Simulation summary

- SrB2Cl8 in C2/c: r²SCAN+rVV10 mean Bader charge (Sr) 1.64 e, mean Bader charge (B) 2.04 e, mean Bader charge (Cl) -0.71 e
- SrPd3S4 in Pm-3n: DFT-r2SCAN mean Bader charge (Sr) 1.50 e, mean Bader charge (Pd) 0.37 e, mean Bader charge (S) -0.65 e